Simulation summary

| formula | symmetry | system | method | result |
|---|---|---|---|---|
| Si3C | R3m | pressurized to 5 GPa | PBEsol | resistivity times mean free path, ρλ (in the basal plane) 11.70 10⁻¹⁶ Ω m²; resistivity times mean free path, ρλ (along c) 14.12 10⁻¹⁶ Ω m² |
| ZrIrPtZn | I-4m2 | - | r²SCAN | resistivity times mean free path, ρλ (in the basal plane) 33.35 10⁻¹⁶ Ω m²; resistivity times mean free path, ρλ (along c) 5.976 10⁻¹⁶ Ω m² |
| LaYSiSe | R3m | on the lattice of LaYGeSe | r²SCAN | resistivity times mean free path, ρλ (in the basal plane) 83.53 10⁻¹⁶ Ω m²; resistivity times mean free path, ρλ (along c) 104.8 10⁻¹⁶ Ω m² |
| Co2BaSi2 | I4/mmm | - | r²SCAN | resistivity times mean free path, ρλ (in the basal plane) 30.59 10⁻¹⁶ Ω m²; resistivity times mean free path, ρλ (along c) 20.70 10⁻¹⁶ Ω m²; Poisson's ratio (Hill average) 0.221; longitudinal speed of sound in a polycrystal 5.194 km/s; transverse speed of sound in a polycrystal 3.109 km/s; elastic Debye temperature 386.0 K |
| Nb2ZrC2 | R-3m | - | PBEsol | resistivity times mean free path, ρλ (in the basal plane) 22.11 10⁻¹⁶ Ω m²; resistivity times mean free path, ρλ (along c) 26.54 10⁻¹⁶ Ω m²; Poisson's ratio (Hill average) 0.265; longitudinal speed of sound in a polycrystal 7.350 km/s; transverse speed of sound in a polycrystal 4.158 km/s; elastic Debye temperature 579.9 K |
| Ag2PtHf | I4/mmm | at the lattice parameters of HfPtPd2 | PBEsol | resistivity times mean free path, ρλ (in the basal plane) 11.41 10⁻¹⁶ Ω m²; resistivity times mean free path, ρλ (along c) 39.64 10⁻¹⁶ Ω m² |
| Ni2LaMgP2 | P-3m1 | - | PBEsol | resistivity times mean free path, ρλ (in the basal plane) 15.28 10⁻¹⁶ Ω m²; resistivity times mean free path, ρλ (along c) 14.02 10⁻¹⁶ Ω m²; Poisson's ratio (Hill average) 0.285; longitudinal speed of sound in a polycrystal 5.836 km/s; transverse speed of sound in a polycrystal 3.199 km/s; elastic Debye temperature 425.2 K |
| NbTaV | I4mm | - | r²SCAN | resistivity times mean free path, ρλ (in the basal plane) 4.277 10⁻¹⁶ Ω m²; resistivity times mean free path, ρλ (along c) 6.825 10⁻¹⁶ Ω m² |
| IrTaSr | P4/nmm | - | PBEsol | resistivity times mean free path, ρλ (in the basal plane) 10.96 10⁻¹⁶ Ω m²; resistivity times mean free path, ρλ (along c) 107.2 10⁻¹⁶ Ω m²; Poisson's ratio (Hill average) 0.282; longitudinal speed of sound in a polycrystal 3.249 km/s; transverse speed of sound in a polycrystal 1.791 km/s; elastic Debye temperature 203.4 K |
| AlIr2Ti | I4/mmm | - | r²SCAN | resistivity times mean free path, ρλ (in the basal plane) 225.9 10⁻¹⁶ Ω m²; resistivity times mean free path, ρλ (along c) 5.585 10⁻¹⁶ Ω m² |
| BaSr2Y | P4/mmm | - | r²SCAN | resistivity times mean free path, ρλ (in the basal plane) 26.65 10⁻¹⁶ Ω m²; resistivity times mean free path, ρλ (along c) 56.63 10⁻¹⁶ Ω m² |
| ZrAs (zirconium monoarsenide) | R3m | - | r²SCAN | resistivity times mean free path, ρλ (in the basal plane) 46.48 10⁻¹⁶ Ω m²; resistivity times mean free path, ρλ (along c) 87.72 10⁻¹⁶ Ω m²; energy relative to the P63/mmc structure 43.39 meV/atom |
| GaZn2AuSr | I4mm | - | PBEsol | resistivity times mean free path, ρλ (in the basal plane) 11.07 10⁻¹⁶ Ω m²; resistivity times mean free path, ρλ (along c) 14.90 10⁻¹⁶ Ω m²; Poisson's ratio (Hill average) 0.362; longitudinal speed of sound in a polycrystal 3.489 km/s; transverse speed of sound in a polycrystal 1.621 km/s; elastic Debye temperature 199.6 K |
| PdNiCu4 | P4/mmm | - | PBEsol | resistivity times mean free path, ρλ (in the basal plane) 7.000 10⁻¹⁶ Ω m²; Poisson's ratio (Hill average) 0.367; longitudinal speed of sound in a polycrystal 5.078 km/s; transverse speed of sound in a polycrystal 2.328 km/s; elastic Debye temperature 343.8 K |
| RhTi2N | R-3m | - | PBEsol | resistivity times mean free path, ρλ (in the basal plane) 6.754 10⁻¹⁶ Ω m²; resistivity times mean free path, ρλ (along c) 18.51 10⁻¹⁶ Ω m² |
| AgMgSr | P4/nmm | - | PBEsol | resistivity times mean free path, ρλ (in the basal plane) 11.61 10⁻¹⁶ Ω m²; resistivity times mean free path, ρλ (along c) 23.63 10⁻¹⁶ Ω m²; Poisson's ratio (Hill average) 0.358; longitudinal speed of sound in a polycrystal 3.275 km/s; transverse speed of sound in a polycrystal 1.541 km/s; elastic Debye temperature 170.9 K |